Calculated properties

When a polar o-phase (Pca21) ZrO2 (100) film with 6 layers of metal ions and vacuum on both sides (polar axis c, 1×2 cell, bare, doped with 2 Gd for Zr and 1 O vacancy per 51 Å² cell, dopants in the middle layers) is calculated with r²SCAN+rVV10 (remark: not checked against measurements; the doped film is only metastable), the mean effective coordination number (ECoN) of Gd is 6.05, the average Gd bond length is 2.260 Å, the mean QTAIM charge of Gd is 2.08 e, the closest Gd···Gd contact distance is 3.70 Å, the closest Gd-to-O-vacancy distance is 2.07 Å and the mean change of the bond vectors well away from the dopants is 0.13 Å. We ran r²SCAN+rVV10 on a T-phase (P42/nmc) HfO2 (101) film with 6 layers of metal ions and vacuum on both sides (indices referred to a 3.6 × 3.6 × 5.2 Å cell, clean surfaces, 2 Gd substituting for Hf and 1 O vacancy per 45 Å² surface cell, dopants in the second cation layer from the surface) (remark: not checked against measurements; the doped film is only metastable) and found that its mean effective coordination number (ECoN) of Gd is 7.6, its average Gd bond length is 2.337 Å, its mean QTAIM charge of Gd is 2.12 e, its closest Gd···Gd contact distance is 3.59 Å, its closest Gd-to-O-vacancy distance is 4.02 Å and its mean change of the bond vectors well away from the dopants is 0.04 Å.